First-principles data

1. CuMgFeRuO6 (space group #1): hybrid DFT (HSE06) computed least direct gap 2.36 eV
2. ScAlTe3 (space group #62), no spin: r²SCAN+rVV10 computed least direct gap 1.17 eV
3. La2ZnNiS6 (space group P-1): r²SCAN+rVV10 computed least direct gap 0.77 eV
4. Ca3TiO5 (space group #166): DFT (r2SCAN) computed least direct gap 3.73 eV